Task: estimate the the study of a defect (r2SCAN+rVV10, against HSE06's band edges, with one trapped carrier's self-interaction removed) result for an Au substitutional on Zn in Hg1 Se4 Zn3 (space group Pmn2_1).
Answer: formation energy of the defect with the Fermi level at mid-gap, under growth conditions that favour it 1.00 eV